Relaxed structures from a DFT study of the ligand transfer F* + GeCl4 → Cl* + GeFCl3, which hands Cl to a top Sn atom (originally bonded to 6 F) on SnF4(001)

They can include metastable forms and reference structures, such as a clean host or a free molecule. Learned potentials proposed many of the starting structures, and made any amorphous part.

A slab (Cl4F120GeSn30), relaxed in r2SCAN+rVV10 with the first 40 atoms held:
155
Lattice="12.8433 0 0 0.0001 12.8432 0 0 0 30" pbc="T T F"
F 6.421 -0.001 6
F 2.568 1.284 6
F 11.558 2.568 6
F 7.705 3.852 6
F 3.853 5.136 6
F 0 6.421 6
F 8.99 7.705 6
F 5.137 8.99 6
F 1.284 10.274 6
F 10.274 11.558 6
Sn 6.421 -0.001 7.871
F 4.495 0.642 7.851
F 10.916 0.641 7.852
Sn 2.568 1.284 7.872
F 0.641 1.926 7.852
F 7.064 1.926 7.851
Sn 11.558 2.568 7.872
F 3.21 3.21 7.852
F 9.632 3.211 7.852
Sn 7.705 3.852 7.872
F 5.779 4.495 7.852
F 12.201 4.494 7.852
Sn 3.852 5.137 7.872
F 1.926 5.779 7.852
F 8.348 5.779 7.852
Sn -0.001 6.421 7.871
F 4.495 7.063 7.851
F 10.916 7.063 7.852
Sn 8.99 7.705 7.872
F 0.642 8.347 7.852
F 7.063 8.348 7.852
Sn 5.137 8.989 7.872
F 3.21 9.632 7.852
F 9.633 9.632 7.852
Sn 1.284 10.274 7.872
F 5.779 10.916 7.852
F 12.201 10.916 7.852
Sn 10.274 11.558 7.872
F 1.927 12.2 7.852
F 8.348 12.2 7.852
F 6.42 0 9.761
F 2.568 1.284 9.762
F 8.99 1.285 9.828
F 5.137 2.565 9.812
F 11.558 2.568 9.761
F 1.284 3.855 9.812
F 7.704 3.852 9.761
F 3.854 5.136 9.761
F 10.272 5.135 9.816
F 6.423 6.423 9.816
F 12.841 6.421 9.761
F 2.568 7.703 9.812
F 8.991 7.705 9.761
F 5.137 8.99 9.761
F 11.557 8.993 9.812
F 1.283 10.274 9.762
F 7.707 10.273 9.827
F 3.854 11.563 9.81
F 10.275 11.558 9.761
F 12.841 12.839 9.811
Sn -0.001 0.001 11.701
F 4.504 0.639 11.714
F 10.914 0.637 11.71
Sn 8.989 1.283 11.718
F 0.631 1.93 11.694
F 7.062 1.923 11.71
Sn 5.138 2.57 11.701
F 3.211 3.212 11.699
F 9.632 3.21 11.711
Sn 1.284 3.852 11.702
F 5.783 4.494 11.702
F 12.2 4.493 11.704
Sn 10.274 5.136 11.706
F 1.926 5.779 11.703
F 8.347 5.779 11.71
Sn 6.422 6.422 11.706
F 4.496 7.064 11.704
F 10.912 7.063 11.702
Sn 2.568 7.705 11.702
F 0.641 8.346 11.698
F 7.063 8.348 11.71
Sn 11.558 8.989 11.702
F 3.22 9.628 11.693
F 9.634 9.637 11.712
Sn 7.706 10.275 11.718
F 5.781 10.921 11.708
F 12.191 10.92 11.716
Sn 3.853 11.558 11.7
F 1.926 12.2 11.699
F 8.349 12.2 11.707
F 12.838 0.005 13.59
F 2.535 1.301 13.617
F 8.992 1.291 13.608
F 5.14 2.571 13.591
F 1.279 3.854 13.592
F 3.854 5.136 13.641
F 10.275 5.138 13.596
F 6.421 6.42 13.596
F 12.84 6.422 13.64
F 2.572 7.704 13.591
F 11.556 8.985 13.591
F 1.316 10.258 13.616
F 7.701 10.268 13.608
F 3.857 11.554 13.589
F 11.553 2.561 13.662
F 7.708 3.839 13.657
F 8.986 7.719 13.656
F 5.142 8.996 13.659
F 10.204 11.584 13.687
F 6.492 12.821 13.677
F 4.49 0.647 15.442
F 12.207 10.912 15.443
Sn 2.57 1.282 15.508
F 3.202 3.212 15.547
Sn 7.705 3.852 15.547
Sn 3.851 5.135 15.531
F 1.926 5.779 15.549
F 8.348 5.779 15.543
Sn 0 6.423 15.53
Sn 8.989 7.706 15.545
F 0.65 8.346 15.545
Sn 5.135 8.989 15.548
Sn 1.282 10.276 15.506
F 1.926 12.201 15.524
Sn 6.416 0.001 15.564
F 10.906 0.646 15.594
F 0.641 1.92 15.571
F 7.074 1.921 15.589
Sn 11.56 2.569 15.551
F 9.633 3.212 15.584
F 5.775 4.486 15.557
F 12.199 4.498 15.55
F 4.496 7.061 15.551
F 10.918 7.072 15.556
F 7.061 8.346 15.583
F 3.21 9.638 15.566
F 9.62 9.637 15.587
F 5.787 10.914 15.583
Sn 10.28 11.557 15.575
F 8.347 12.2 15.707
F 6.183 0.074 17.423
F 2.613 1.258 17.379
F 11.578 2.598 17.423
F 7.701 3.89 17.418
F 3.847 5.135 17.403
F 0.002 6.424 17.402
F 8.994 7.674 17.417
F 5.113 8.968 17.42
F 1.242 10.297 17.377
F 10.518 11.475 17.431
Cl 8.913 1.048 18.537
Cl 7.788 10.509 18.548
Ge 8.261 12.233 19.704
Cl 6.543 12.81 20.783
Cl 9.822 11.717 21.027

A slab (Cl4F120GeSn30), relaxed in r2SCAN+rVV10 with the first 40 atoms held:
155
Lattice="12.8433 0 0 0.0001 12.8432 0 0 0 30" pbc="T T F"
F 6.421 -0.001 6
F 2.568 1.284 6
F 11.558 2.568 6
F 7.705 3.852 6
F 3.853 5.136 6
F 0 6.421 6
F 8.99 7.705 6
F 5.137 8.99 6
F 1.284 10.274 6
F 10.274 11.558 6
Sn 6.421 -0.001 7.871
F 4.495 0.642 7.851
F 10.916 0.641 7.852
Sn 2.568 1.284 7.872
F 0.641 1.926 7.852
F 7.064 1.926 7.851
Sn 11.558 2.568 7.872
F 3.21 3.21 7.852
F 9.632 3.211 7.852
Sn 7.705 3.852 7.872
F 5.779 4.495 7.852
F 12.201 4.494 7.852
Sn 3.852 5.137 7.872
F 1.926 5.779 7.852
F 8.348 5.779 7.852
Sn -0.001 6.421 7.871
F 4.495 7.063 7.851
F 10.916 7.063 7.852
Sn 8.99 7.705 7.872
F 0.642 8.347 7.852
F 7.063 8.348 7.852
Sn 5.137 8.989 7.872
F 3.21 9.632 7.852
F 9.633 9.632 7.852
Sn 1.284 10.274 7.872
F 5.779 10.916 7.852
F 12.201 10.916 7.852
Sn 10.274 11.558 7.872
F 1.927 12.2 7.852
F 8.348 12.2 7.852
F 6.421 0.001 9.761
F 2.569 1.283 9.761
F 8.987 1.284 9.811
F 5.141 2.566 9.809
F 11.558 2.566 9.761
F 1.282 3.853 9.812
F 7.705 3.852 9.762
F 3.853 5.137 9.762
F 10.277 5.136 9.812
F 0 6.423 9.761
F 6.418 6.423 9.811
F 2.571 7.705 9.811
F 8.989 7.706 9.761
F 5.136 8.989 9.761
F 11.557 8.992 9.815
F 1.284 10.273 9.761
F 7.707 10.274 9.826
F 3.852 11.558 9.825
F 10.274 11.559 9.761
F 0.001 12.84 9.815
Sn 0.001 -0.001 11.705
F 4.499 0.64 11.708
F 10.916 0.638 11.701
Sn 8.991 1.283 11.7
F 0.643 1.925 11.703
F 7.061 1.917 11.714
Sn 5.136 2.568 11.699
F 3.207 3.201 11.694
F 9.634 3.21 11.699
Sn 1.284 3.852 11.702
F 5.779 4.495 11.699
F 12.201 4.495 11.702
Sn 10.274 5.137 11.702
F 1.925 5.78 11.699
F 8.352 5.79 11.694
Sn 6.423 6.421 11.7
F 4.498 7.072 11.715
F 10.915 7.064 11.704
Sn 2.567 7.706 11.701
F 7.06 8.349 11.709
F 0.642 8.351 11.702
Sn 11.558 8.99 11.705
F 3.214 9.631 11.709
F 9.631 9.631 11.71
Sn 7.705 10.275 11.717
F 5.779 10.916 11.706
F 12.201 10.916 11.71
Sn 3.854 11.558 11.715
F 1.927 12.201 11.709
F 8.344 12.202 11.709
F 12.841 0 13.595
F 8.995 1.281 13.589
F 5.132 2.564 13.588
F 11.561 2.569 13.641
F 1.283 3.849 13.592
F 7.723 3.889 13.618
F 3.837 5.104 13.618
F 10.276 5.141 13.592
F 0.001 6.421 13.641
F 6.426 6.426 13.59
F 2.565 7.709 13.59
F 11.56 8.989 13.595
F 7.712 10.27 13.607
F 3.846 11.562 13.605
F 2.571 1.281 13.659
F 8.983 7.71 13.663
F 5.16 9.058 13.679
F 1.298 10.278 13.655
F 10.259 11.553 13.655
F 6.401 12.771 13.675
F 7.07 1.93 15.435
F 4.49 7.059 15.444
Sn 2.568 1.286 15.548
Sn 11.557 2.569 15.531
F 9.635 3.22 15.544
Sn 7.704 3.85 15.508
F 5.78 4.494 15.527
Sn 3.855 5.139 15.508
F 1.925 5.771 15.546
Sn 0.002 6.421 15.531
Sn 1.285 10.275 15.544
F 12.201 10.915 15.54
Sn 10.274 11.558 15.545
Sn 6.423 0.006 15.563
F 4.491 0.633 15.577
F 10.908 0.645 15.55
F 0.64 1.926 15.555
F 3.217 3.211 15.57
F 12.202 4.495 15.555
F 8.341 5.778 15.575
F 10.92 7.064 15.551
Sn 8.991 7.703 15.552
F 0.651 8.345 15.554
F 7.067 8.357 15.588
Sn 5.136 8.984 15.567
F 3.216 9.643 15.586
F 9.633 9.631 15.587
F 1.924 12.203 15.582
F 8.343 12.19 15.589
F 5.776 10.918 15.698
F 6.49 0.245 17.42
F 2.549 1.302 17.42
F 11.552 2.567 17.403
F 7.68 3.795 17.379
F 3.878 5.184 17.38
F 0.003 6.422 17.403
F 9.018 7.683 17.423
F 5.06 8.754 17.426
F 1.249 10.27 17.416
F 10.316 11.568 17.416
Cl 7.484 10.364 18.501
Cl 4.09 11.476 18.545
Ge 5.801 10.92 19.683
Cl 5.282 9.271 20.892
Cl 6.358 12.567 20.877
